Calculated properties

Calculations on Hg3In2O6 [P63/mcm] with DFT-r2SCAN yield a total magnetic moment per atom of 0.00 μ_B/atom. Calculations on KCu2SiSe4 [I-42m] with r²SCAN+rVV10 (remark: the magnetic order is undecided) yield a total magnetic moment per atom of 0.05 μ_B/atom. With DFT-r2SCAN, we obtain for NaSbTeO6 [P-31c] a total magnetic moment per atom of 0.00 μ_B/atom. With r²SCAN+rVV10, we obtain for Na2Ba3O4 [R-3m] a total magnetic moment per atom of 0.00 μ_B/atom.